r2SCAN predicts that Li2Mg3Pt2Ga intermetallic (space group P-4m2) has a real part of the dielectric constant at a wavelength of 633 nm of -14 and an optical dielectric constant (imaginary part, 633 nm) of 6.2.
r2SCAN predicts that BiYCaSrO6 (space group P-4n2) has an electron eff. mass (ab plane) of 0.58 mₑ and an electron effective mass along [001] of 0.54 mₑ.
r2SCAN gives Pd4Cu5Si (palladium copper silicide) (space group P-1) a density of states at the Fermi level of 0.26 per eV per atom.
r2SCAN predicts that EuMn2As2 (europium manganese arsenide) (space group P-3m1) has a shear elastic modulus of 40.9 GPa, a modulus of elasticity in tension of 98.8 GPa, a Poisson ratio of 0.21, a calculated density of 6.16 g cm⁻³, an inverse volume compressibility of 56.5 GPa and a universal elastic anisotropy index of 0.26.
r2SCAN predicts that Ca5PdO6 (calcium palladium oxide) (space group C2/m) has a stiffness matrix element C11 of 223 GPa, a stiffness matrix element C12 of 71.3 GPa, a stiffness matrix element C13 of 78.2 GPa, a stiffness matrix element C22 of 222 GPa, a stiffness matrix element C23 of 78.3 GPa and a stiffness matrix element C33 of 215 GPa.
r2SCAN gives Y2Pd intermetallic (space group I4/mmm) a density of states at the Fermi level of 0.65 per eV per atom.
r2SCAN+rVV10 predicts that SrHfTe3 (strontium hafnium telluride) (space group C2/m) has an energy separation between the two highest valence bands of 0.00 eV.
HSE06 gives Tl3NpV2S6 (space group C2/m) a calculated minimum vertical gap between the valence and conduction bands of 1.10 eV.
r2SCAN shifted to the HSE06 gap gives BaAgMgF7 (barium silver magnesium fluoride) (space group P21/c) a threshold energy for direct absorption of 1 per micrometer of 2.90 eV, a calculated E_onset − Eg of 0.01 eV, a threshold energy for direct absorption of 10 per micrometer of 3.08 eV, a direct absorption coefficient at 589 nm of 0.00 per μm and a η_max of an ideal 0.5 μm thick solar cell (direct transitions only) of 4.6 %.
r2SCAN predicts that Y3Cu2Ag3 (space group P-62m) has an imaginary part of the interband dielectric function at 0.5 eV of 106, an imaginary part of the interband dielectric function at 0.75 eV of 60, an imaginary part of the interband dielectric function at 1 eV of 40, an imaginary part of the interband dielectric function at 1.25 eV of 24, an imaginary part of the interband dielectric function at 1.5 eV of 12 and an imaginary part of the interband dielectric function at 2 eV of 11.
r2SCAN gives YAgO3 (space group Pbcm) a ratio of bulk to shear moduli (K/G) of 2.58, a compressional wave velocity of 5.45 km s⁻¹, a sound velocity vT (shear mode) of 2.75 km s⁻¹, a Debye-averaged speed of sound of 3.09 km s⁻¹, a TD of 389 K and an amorphous limit of the lattice thermal conductivity of 1.1 W/mK.
r2SCAN predicts that HfNb5 (space group Cmmm) has a hafnium 5d occupation number per atom of 2.9, a band center ε_5d − EF of occupied Hf states of -1.58 eV, a niobium 4d occupation number per atom of 4.3 and a band center ε_4d − EF of occupied Nb states of -1.64 eV.
r2SCAN predicts that BaAgGaGe2 (barium silver gallium germanide) (space group I-4m2) has an EFG tensor eigenvalue Vzz for Ga of -5.52 ×10²¹ V/m², a Ga-site field-gradient asymmetry parameter of 0.00, a Ga quadrupolar coupling magnitude of 22.8 MHz, a highest Ga NQR frequency of 11.4 MHz, an EFG tensor eigenvalue Vzz for Ge of -9.24 ×10²¹ V/m² and a Ge-site field-gradient asymmetry parameter of 0.13.
r2SCAN+rVV10 gives Ba2ZnN (barium zinc nitride) (space group Pnma) an EFG tensor eigenvalue Vzz for Zn of -16.0 ×10²¹ V/m², a Zn-site field-gradient asymmetry parameter of 0.00, a Zn quadrupolar coupling magnitude of 47.2 MHz, a highest Zn NQR frequency of 14.2 MHz, an EFG tensor eigenvalue Vzz for N of -1.38 ×10²¹ V/m² and a N-site field-gradient asymmetry parameter of 0.93.
r2SCAN+U gives CuCoF7 (copper cobalt fluoride) (space group Imma) a mean Bader charge on copper atoms of 1.79 e, a mean Bader charge on cobalt atoms of 2.07 e and a mean Bader charge on fluorine atoms of -0.55 e.
r2SCAN gives LiMg2Tl (space group Fm-3m) a calculated bandgap of 0.00 eV.